DFT results

- intermetallic SrMgPd2Ga (I-4m2, tetragonal), Zn_Ga defect, site fraction 1/5: r²SCAN ΔE_sub 0.39 eV
- ordered Cu2Zn0.5Hg0.5SnSe2Te2 (Amm2, orthorhombic): TM density of states N(E) averaged over approximately EF ± 0.4 eV 0.177 states/eV per atom
- C1 Si4(11-20) surface (R-3m, rhombohedral), 3.5 Å thin film: r²SCAN mean nearest-neighbour (NN) spacing 1.984 angstrom, film thickness t from the outermost nuclear positions 2.937 angstrom, smallest interatomic separation 1.782 angstrom
- Cd2 Po1 S1 (I-42d, tetragonal): PET-MAD-S 1.6 (machine-learned potential) volume per atom 31.1 Å³ per atom